We ran scalar-relativistic PBE0 on the Nb + Te system (two neutral atoms in free space) (lowest-energy state found, zero impact parameter, as a function of c.m. collision energy) (remark: not checked against measurements) and found that its minimum approach distance at an energy of 1000 eV is 0.705 Å and its minimum approach distance at an energy of 3000 eV is 0.503 Å.

When the He + Pt system (two neutral atoms in free space) (lowest-energy state found, zero impact parameter, as a function of c.m. collision energy) is calculated with scalar-relativistic LDA (remark: not checked against measurements), the minimum approach distance at an energy of 300 eV is 0.4746 Å, the minimum approach distance at an energy of 1000 eV is 0.3027 Å and the minimum approach distance at an energy of 3000 eV is 0.1854 Å.